[DFT (r2SCAN)] MoSb₂S (P1̄, triclinic): formation energy = -0.40 eV per atom
[DFT (r2SCAN)] Ti3Fe5Ge2 (R-3m): formation energy = -0.28 eV per atom
[DFT (r2SCAN)] ScPt₅Te₂ (I4/mmm, tetragonal): formation energy = -0.52 eV per atom
[DFT (r2SCAN)] Hf3GeO2(AsO4)4 (Cm): formation energy = -2.22 eV per atom
[DFT (r2SCAN)] SrZrSiO₅ (C2/c, monoclinic), without spin polarization: formation energy = -3.43 eV per atom
[DFT (r2SCAN)] Rb8Na3InAl4F24 (Pm-3m): formation energy = -3.36 eV per atom
[DFT (r2SCAN)] Ga(OH)₂F (Cc, monoclinic): formation energy = -1.75 eV per atom
[r²SCAN+rVV10] NiSeO₄ (nickel selenate) (Cmcm, orthorhombic): formation energy = -0.93 eV per atom
[DFT (r2SCAN)] Os₂TaIn (Fm3̄m, cubic): formation energy = -0.15 eV per atom
[DFT-PBEsol] Pd₆AlSnSi (P6̄, hexagonal): formation energy = -0.73 eV per atom
[DFT (r2SCAN)] WAs₂O₇ (P1, triclinic): formation energy = -1.58 eV per atom
[DFT (r2SCAN)] Ag2In8As7Te3 (C2): formation energy = -0.33 eV per atom